compound & symmetry & system & functional & remark & near-Fermi-level density of states (DOS, window half-width ≈ 0.4 eV) [states/eV per atom] \\
\hline
nickel monosilicide & Pmmn & Si-site Au, 1 of 16 replaced & OFR2 & - & 0.228 \\
Hf4S3Se4Te & P3m1 & Zr substituting for Hf (site 2 of 4), 6.25% Zr & rVV10 & doubtful: the k-mesh, or the interpolation on it, may be too coarse & 0.184 \\
V3Mo4 & R-3 & - & SG4 & - & 0.761 \\
La$_{2}$NiAl$_{4}$Ge$_{2}$ & I4/mmm & La-site Y, 1 of 8 replaced & WC & - & 0.430 \\